compound & symmetry & case & method & electronic density of states near the Fermi level (within about 0.2 eV) [states/eV per atom] \\
\hline
Ta$_2$TiNb$_3$ intermetallic & R$\bar{3}$m, #166 & keeping the Ta$_2$Nb$_3$V lattice & WC & 1.215 \\